First-principles data

r2SCAN+rVV10 gives a surface O atom (bonded to 3 Ti, and to Zr of the adsorbate; 0.1 Å above the adsorbate-free surface's top heavy atom) beside intact adsorbed ZrCl4 on TiN(111), with a full layer of O in the places of the next N, and H on one O in three (coverage 1.08 per nm²) (remark: an idealized termination) a minimum O–Ti bond length of 2.13 Å, a longest O–Ti bond of 2.14 Å and an O(surface)-Zr(adsorbate) bond distance of 2.04 Å.

r2SCAN+rVV10 gives a surface O atom (bonded to 3 Ti, and to Hf of the adsorbate; 1.1 Å below the adsorbate-free surface's top heavy atom) beside the adsorbed product of the step HfCl4 → HfCl3* + Cl* on clean rutile TiO2(110) (θ = 0.87 nm⁻²) (remark: the product may have lower forms) a minimum O–Ti bond length of 1.98 Å, a longest O–Ti bond of 2.19 Å and an O(surface)-Hf(adsorbate) bond distance of 2.32 Å.